Simulation summary

[r2SCAN+rVV10] Ag₂InSr₂(100) slab (#15), thickness t = 10.3 Å: work function = 2.58 eV
[optB88-vdW] ZrAuGa (P-6m2), (11-20) surface, 6.5 Å film: work function = 4.64 eV
[HSEsol+SOC] LaTa2Ru3 (P4/mmm), (110) surface, 8.9 Å film: work function = 3.83 eV
[DFT (PBEsol)] FeInTi₂, film, in (110) orientation,, ~8 Å thick, indexed on the ordered crystal's axes, outermost In replaced by Al: work function = 4.39 eV
[hybrid DFT (HSE06)] Cr₃V₄(010) slab (#8), thickness t = 4.3 Å: work function = 3.57 eV
[hybrid DFT (HSE06)] Ag₂RhZr(100) slab (#139), thickness t = 5.7 Å: work function = 4.34 eV
[hybrid DFT (HSE06)] Cu₂Ru₃TaTi₄(11-20) slab (#160), thickness t = 8.7 Å: work function = 4.40 eV
[DFT (r2SCAN)] Sb₄Se₃Te₃, Pb atom occupying a Sb lattice site (site 2 of 4) in a sheet, 1-in-8 replacement (remark: doubtful): work function = 5.44 eV
[r2SCAN+D3(BJ)-ATM] MgTi4InN2 (P-6m2), (11-20) surface, 6.1 Å film: work function = 3.33 eV
[DFT (PBEsol)] MgYPd (P-62m), (10-10) surface, 12.8 Å film: work function = 3.16 eV
[DFT (r2SCAN)] V3CrAl2C2 (P3m1), (11-20) surface, 4.3 Å film: work function = 4.15 eV
[BEEF-vdW] AuY, film, in (100) orientation,, approximately 11 Å thick, with Ag on the outermost Au sites: work function = 3.48 eV
[DFT (PBEsol)] In₃Sc₂Sr(101) slab (#123), thickness t = 3.5 Å: work function = 3.40 eV
[hybrid DFT (HSE06)] TiW₄(110) slab (#87), thickness t = 10.0 Å: work function = 4.04 eV
[hybrid DFT (HSE06)] GdCoSi3 (I4mm), (100) surface, 4.0 Å film: work function = 4.27 eV
[hybrid DFT (HSE06)] SrPt2CuSi2, (10-10) film, about 11 Å thick (on the ordered crystal's own axes), with Pd for the outermost Pt (remark: doubtful): work function = 4.35 eV